Computed values

Task: estimate the HSE result for the complex formed by S substituting for O and a Hf vacancy (S(O)–V(Hf)) in baddeleyite-type HfO2 (charge -1, spin 1/2, on the O site with 3 Hf at a mean 2.08 Å, about C1 symmetry, nucleus: S with 1 O at 1.61 Å and 2 Hf at 2.77 to 3.30 Å, part of the defect and with the most spin) (remark: this charge is never the stable one; the isotropic part lacks core polarization).
Answer: isotropic ³³S hyperfine coupling a 36.8 MHz and axial ³³S hyperfine coupling b (A∥ = a + 2b) 72.5 MHz